Simulation summary

[HSE06 (partly with r2SCAN force constants) + T-matrix and Boltzmann transport] 3C-SiC (F-43m), Sc on C's site, charge +1, Sc relaxed off the site, like an interstitial beside a vacancy, no free-carrier scattering, 1e20 defects/cm³ (remark: the same calculation in r2SCAN missed its lab check on dopants that give free carriers; the defect's scattering is probably a little low; from a small supercell, whose images affect the defect strongly): mean phonon-defect scattering rate from the force-constant change alone (2 THz) = 0.43 ns⁻¹, mean phonon-defect scattering rate from the force-constant change alone (3 THz) = 2.6 ns⁻¹, mean phonon-defect scattering rate from the force-constant change alone (4 THz) = 11 ns⁻¹, mean phonon-defect scattering rate from the force-constant change alone (6 THz) = 180 ns⁻¹, mean phonon-defect scattering rate from the force-constant change alone (8 THz) = 230 ns⁻¹, mean phonon-defect scattering rate from the force-constant change alone (12 THz) = 210 ns⁻¹